Simulation summary

| Crystal | Case | Theory | Remark | Result |
|---|---|---|---|---|
| amorphous WO3 with 4.1 OH per nm² (a model of tungsten's native oxide), carrying the product of O-H* + Ru(dmbd)(CO)3 → O-Ru(CO)3(dmbd·H)* | H2 adsorbed, 1.46 nm² cell | r²SCAN+rVV10 | one patch of a glass that a learned potential made | change in the cell's dipole moment on adsorption (positive if its positive end points outward) -0.03 e Å; zero-point correction to the adsorption energy 0.06 eV; harmonic entropy of adsorption (250 °C, 1 bar) -79 J/(mol K) |
| pristine (100) surface of TiN | TiBr4 adsorbed, 1.16 nm² cell | r²SCAN+rVV10 | - | change in the cell's dipole moment on adsorption (positive if its positive end points outward) -0.92 e Å; change in work function on adsorption 1.38 eV; zero-point correction to the adsorption energy 0.03 eV; harmonic entropy of adsorption (250 °C, 1 bar) -199 J/(mol K) |
| bare Pt(111) surface | H2O adsorbed on a full inhibitor layer of ethanol (bound by EtOH → C2H5O* + ½ H2; 4.2 per nm²), 1.67 nm² cell | r²SCAN+rVV10 | - | change in the cell's dipole moment on adsorption (positive if its positive end points outward) -0.08 e Å; change in work function on adsorption 0.09 eV; zero-point correction to the adsorption energy 0.09 eV; harmonic entropy of adsorption (250 °C, 1 bar) -147 J/(mol K) |
| uncovered WC(0001) terminated by W | tetrakis(ethylmethylamido)hafnium adsorbed, 0.88 nm² cell | r²SCAN+rVV10 | a lower, reacted state exists; crowded by its periodic images | change in the cell's dipole moment on adsorption (positive if its positive end points outward) 1.05 e Å; change in work function on adsorption -2.16 eV; zero-point correction to the adsorption energy -0.01 eV; harmonic entropy of adsorption (250 °C, 1 bar) -314 J/(mol K) |
| a-Si₃N₄ slab terminated by NH₂ (4.3 nm⁻²) and NH (4.3 nm⁻²) | bis(hexafluoroacetylacetonato)copper adsorbed, 2.33 nm² cell | r²SCAN+rVV10 | a lower, reacted state exists; one patch of a glass that a learned potential made; the slab has a lower form | change in the cell's dipole moment on adsorption (positive if its positive end points outward) -0.52 e Å; zero-point correction to the adsorption energy 0.03 eV; harmonic entropy of adsorption (250 °C, 1 bar) -213 J/(mol K) |
| bare C54-TiSi2(001) | H2O adsorbed on a full inhibitor layer of 3-hexyne (bound by hexyne → C6H9* + H*; 2.6 per nm²), 1.57 nm² cell | r²SCAN+rVV10 | the slab has a lower form | change in the cell's dipole moment on adsorption (positive if its positive end points outward) 0.10 e Å; change in work function on adsorption -0.12 eV; zero-point correction to the adsorption energy 0.09 eV; harmonic entropy of adsorption (250 °C, 1 bar) -139 J/(mol K) |
| H-passivated Ge(100)-2×1 with each dimer atom bonded to one H | tricarbonyl(trimethylenemethane)ruthenium adsorbed, 1.28 nm² cell | r²SCAN+rVV10 | - | change in the cell's dipole moment on adsorption (positive if its positive end points outward) 0.29 e Å; zero-point correction to the adsorption energy 0.01 eV; harmonic entropy of adsorption (250 °C, 1 bar) -171 J/(mol K) |
| bare Ru(10-10) | tetrakis(dimethylamido)hafnium adsorbed, 0.92 nm² cell | r²SCAN+rVV10 | crowded by its periodic images; its electronic state is in doubt; r2SCAN+rVV10's magnetism here may be an artefact | change in the cell's dipole moment on adsorption (positive if its positive end points outward) 0.82 e Å; change in work function on adsorption -1.61 eV; zero-point correction to the adsorption energy 0.07 eV; harmonic entropy of adsorption (250 °C, 1 bar) -302 J/(mol K) |
| bare W(110) surface | H2O adsorbed on a full inhibitor layer of HCOOH (bound by HCOOH → CHO2* + ½ H2; 7.4 per nm²), 1.48 nm² cell | r²SCAN+rVV10 | - | change in the cell's dipole moment on adsorption (positive if its positive end points outward) -0.32 e Å; change in work function on adsorption 0.39 eV; zero-point correction to the adsorption energy 0.10 eV; harmonic entropy of adsorption (250 °C, 1 bar) -136 J/(mol K) |
| surface-hydroxylated (1̄11)-oriented monoclinic HfO₂ carrying 2.3 terminally bound and 2.3 bridged OH per nm² | tetrakis(ethylmethylamido)hafnium adsorbed, 1.31 nm² cell | r²SCAN+rVV10 | - | change in the cell's dipole moment on adsorption (positive if its positive end points outward) 0.32 e Å; zero-point correction to the adsorption energy 0.24 eV; harmonic entropy of adsorption (250 °C, 1 bar) -332 J/(mol K) |
| bare Cu(111) | H2O adsorbed on a full inhibitor layer of diethyl sulfide (bound by Et2S → C4H9S* + ½ H2; 2.7 per nm²), 1.48 nm² cell | r²SCAN+rVV10 | - | change in the cell's dipole moment on adsorption (positive if its positive end points outward) -0.15 e Å; change in work function on adsorption 0.18 eV; zero-point correction to the adsorption energy 0.06 eV; harmonic entropy of adsorption (250 °C, 1 bar) -128 J/(mol K) |
| CoSi₂(111) terminating in a Si-Co-Si sandwich layer, without adsorbates | tricarbonyl(trimethylenemethane)ruthenium adsorbed, 1.10 nm² cell | r²SCAN+rVV10 | a lower, reacted state exists; includes a rearrangement of the surface; the adsorbed molecule has a nearly broken bond | change in the cell's dipole moment on adsorption (positive if its positive end points outward) 0.13 e Å; change in work function on adsorption -0.30 eV; zero-point correction to the adsorption energy 0.03 eV; harmonic entropy of adsorption (250 °C, 1 bar) -237 J/(mol K) |